First-principles data

HSE06 on r2SCAN geometries gives a Zn atom (bonded to 4 O; 1.86 Å from the defect) at an O vacancy (charge +2; the missing O was bonded to 4 Zn; nearest metals Zn at 1.9 Å, Zn at 2.0 Å, Zn at 2.1 Å, Zn at 2.9 Å and Zn at 3.3 Å) in indium zinc oxide (amorphous, 1 In per 5 Zn) (remark: such values missed their lab check; a learned potential made the glass) a quadrupole coupling C_Q of ⁶⁷Zn of 15.0 MHz.